First-principles data

[hybrid DFT (HSE06)] Si, Sb–N defect pair (Sb_Si–N_i), charge +1, spin 1/2, about Cs symmetry, nucleus: N with 3 Si at 1.73 to 1.77 Å, part of the defect, 1.73 Å from the atom with the most spin (remark: sensitive to the k-mesh): ¹⁴N NQCC = -2.57 MHz, electric field gradient asymmetry parameter = 0.59, site spin magnetisation (Voronoi-cell integration) = 0.022 electrons, net s-electron spin within the atom's projector augmented-wave sphere = 0.001 electrons, site-projected net spin of p character (PAW sphere) = 0.009 electrons
[ωB97M-V//ωB97X-D3(BJ)] electron-impact fragmentation of Pt(OH)2 gas into the positive ion Pt(OH)⁺ and the negative ion OH⁻ (remark: not checked against measurements; a ground state's spin is unsure): 0 K thermochemical limit for the reaction = 10.86 eV